First-principles data

crystal  space group  case  functional  remark  calculated band gap E_g [eV]  measured
Ti₃Ni₃GeSi₂  -  (10-10) film, about 10 Å thick (on the ordered crystal's own axes), with Sn for the outermost Si  DFT-r2SCAN  -  0.00  -
Ba6FeCoC8  P-1  -  PBEsol+DMFT  -  0.00  -
tetragonal CaPtAuAl₂  P4/nmm, no. 129  -  DFT-HSE06  -  0.00  -
rhombohedral scandium(III) selenide (Sc₂Se₃)  R-3m, no. 166  sheet, 3 layers  sX-LDA  -  1.96  bulk Sc2Se3 (Fddd): band gap = 2.13 eV
tetragonal zirconium monosulfide (ZrS)  I4₁md, no. 109  -  HSE03  -  0.28  ZrS (NaCl type, Fm-3m): band gap = 0 eV (a metal, no gap)
rhombohedral Ti₂V₂C₃N  R-3m, no. 166  -  DFT-PBEsol  -  0.00  -
IrPTe  P213  (001) surface, 6.0 Å film  HISS  -  1.20  -
Cr2Rh3Pt4  C2/m  -  PBEsol+DMFT  not the ground state  0.00  -
Ba2SeTe  P4/mmm  -  DFT-r2SCAN  -  2.13  -
tetragonal Sr₂PdAu₅Ga₂  P4mm, no. 99  -  v2-sregTM  -  0.00  -
Fe5Al6  Immm  -  mBEEF  -  0.00  -
Cu2In2Te3S  C2  -  DFT-HSE06  -  1.03  -
CuGeAsS  R3m  (11-20) surface, 7.6 Å film  DFT (LDA)  -  0.39  -
cubic YFeF₆ (001)  Fm-3m, no. 225  8.2 Å film  DFT-HSE06  -  4.94  -
monoclinic Sc₃Zr₂Co₂ (001)  C2/m, no. 12  7.4 Å film  BEEF-vdW  -  0.00  -
tetragonal ordered CdS₀.₈Te₀.₂  I-4m2, no. 119  -  DFT-PBEsol  -  0.44  CdS0.8Te0.2 (alloy): optical gap = 2.0 eV (film, direct allowed transition, Tauc plot)